With PBE, we obtain for hexagonal Ni₂SeTe [P6̄m2, no. 187] a ΔH_f of -0.20 eV/atom.